Simulation summary

| crystal | space group | system | method | PKA displacement magnitude Δr(t = 664.62 fs) [Å] | PKA displacement magnitude Δr(t = 1002.12 fs) [Å] |
|---|---|---|---|---|---|
| Ge | Fd-3m | recoiling Ge atom, bonded to 4 Ge, 144-atom cell at 0 K, kicked along [-1 -0.52 -0.09], 43° from pointing at a bonded neighbour, on a line that passes 1.2 Å from the Ge atom 3.8 Å ahead, one trajectory after a recoil of 17.2 eV | r²SCAN molecular dynamics | 4.32 | 4.27 |